Formula & Symmetry & Case & Method & Remark & Result \\
\hline
Si & Fd-3m, No. 227 & periodically ordered alloy containing 1 C_Si per 16 Si lattice sites, neutral Si15C supercell, space group F-43m, uniaxial tension along [111], all other stress components relaxed & RPBE & the structure may change to another form before the highest stress & true tensile stress (at 10.6% tensile strain) 12.7 GPa; true tensile stress (at 11.2% tensile strain) 12.9 GPa; true tensile stress (at 12.5% tensile strain) 13.2 GPa; true tensile stress (at 15% tensile strain) 13.9 GPa; true tensile stress (at 17.5% tensile strain) 14.2 GPa; true tensile stress (at 20% tensile strain) 14.5 GPa \\
a-InGaZnO4 (cooling rate 270 K/ps) & - & O atom (bonded to 2 In and 1 Ga; 2.47 Å from the defect) at an O vacancy (charge +2; the missing O was bonded to 3 In and 1 Ga; nearest metals In at 2.0 Å, In at 2.2 Å, Ga at 2.8 Å, In at 2.8 Å and In at 3.5 Å) & DFT (r2SCAN) & not checked against measurements; a learned potential made the glass; the structure isn't a minimum in HSE06; includes a lasting rearrangement of the glass; without the cell's charged background, about 0.2 eV higher per unit of positive charge; with the core hole its sign may differ & initial-state O 1s binding-energy shift (relative to its element's mean in the defect-free film) 0.27 eV; initial-state O 1s binding-energy shift (relative to the same atom without the defect) 0.04 eV \\